Simulation summary

* LaIrGeN (space group P4/nmm, #129): SevenNet-l3i5 (machine-learned potential) lowest zone-centre optic mode frequency (negative when imaginary) -25.16 1/cm
* ZnGaSnSb$_{3}$ (space group Imm2, #44): DFT-PBEsol lowest zone-centre optic mode frequency (negative when imaginary) 37.52 1/cm
* W$_{2}$MoGe$_{2}$Si$_{4}$ (space group I4mm, #107): SevenNet-l3i5 (machine-learned potential) lowest zone-centre optic mode frequency (negative when imaginary) 79.73 1/cm
* TiNbV (space group P4/nmm, #129): PET-OMat-S (machine-learned potential) lowest zone-centre optic mode frequency (negative when imaginary) 39.92 1/cm
* SrCo2GeN (space group Cmcm): PET-OMat-S (machine-learned potential) lowest zone-centre optic mode frequency (negative when imaginary) 115.0 1/cm
* Mn$_{3}$Ni (space group I4/mmm, #139): DFT-PBEsol (remark: doubtful) lowest zone-centre optic mode frequency (negative when imaginary) 206.6 1/cm
* Hf$_{2}$VC$_{3}$ (space group P$\bar{3}$m1, #164): DFT-PBEsol lowest zone-centre optic mode frequency (negative when imaginary) 123.4 1/cm
* Rb$_{4}$SSe (space group P4/mmm, #123): DFT-PBEsol lowest zone-centre optic mode frequency (negative when imaginary) 48.04 1/cm
* Ti3Au4 (space group I4/mmm): PET-OMat-S (machine-learned potential) lowest zone-centre optic mode frequency (negative when imaginary) 60.58 1/cm
* Sr$_{3}$Cr$_{2}$O$_{8}$ (space group C2, #5): DFT-PBEsol lowest zone-centre optic mode frequency (negative when imaginary) 20.62 1/cm
* Mg$_{3}$La$_{4}$Sc (space group P4/mmm, #123): DFT-PBEsol lowest zone-centre optic mode frequency (negative when imaginary) 50.15 1/cm
* SrInN (space group P4/nmm, #129): PET-MAD-S 1.6 (machine-learned potential) lowest zone-centre optic mode frequency (negative when imaginary) 85.07 1/cm
* Ti3Co2Cu3 (space group P-62m): SevenNet-l3i5 (machine-learned potential) (remark: doubtful: it relaxed to a cell whose proportions differ from the given one's by over 8%) lowest zone-centre optic mode frequency (negative when imaginary) 96.19 1/cm
* Mg$_{2}$Au$_{3}$Cu (space group Cmmm, #65): PET-MAD-S 1.6 (machine-learned potential) lowest zone-centre optic mode frequency (negative when imaginary) 11.78 1/cm
* RhCo3Pt (space group R3m): MACE-MPA-0 (machine-learned potential) lowest zone-centre optic mode frequency (negative when imaginary) 55.98 1/cm
* Co$_{2}$Cu$_{5}$ (space group C2/m, #12): DFT-PBEsol lowest zone-centre optic mode frequency (negative when imaginary) 117.9 1/cm
* LaAuCu$_{2}$ (space group R3m, #160): DFT-PBEsol lowest zone-centre optic mode frequency (negative when imaginary) 79.13 1/cm
* HfPdNiAl (space group P$\bar{6}$m2, #187): DFT-PBEsol lowest zone-centre optic mode frequency (negative when imaginary) 94.00 1/cm
* MgRuGa (space group Amm2, #38): PET-MAD-S 1.6 (machine-learned potential) lowest zone-centre optic mode frequency (negative when imaginary) 75.47 1/cm
* Ti$_{2}$WNi (space group P4/mmm, #123): MACE-MPA-0 (machine-learned potential) lowest zone-centre optic mode frequency (negative when imaginary) 132.7 1/cm
* CaAgF$_{4}$ (space group I4$_{1}$/a, #88): DFT-PBEsol lowest zone-centre optic mode frequency (negative when imaginary) 34.58 1/cm
* SrCaZn$_{2}$Sn$_{2}$ (space group P3m1, #156): DFT-PBEsol lowest zone-centre optic mode frequency (negative when imaginary) 68.65 1/cm
* Mg2LaPd2 (space group I4/mmm): PET-OMat-S (machine-learned potential) lowest zone-centre optic mode frequency (negative when imaginary) 72.54 1/cm
* MgCo$_{4}$Ga$_{3}$ (space group R$\bar{3}$m, #166): DFT (r2SCAN) lowest zone-centre optic mode frequency (negative when imaginary) 139.3 1/cm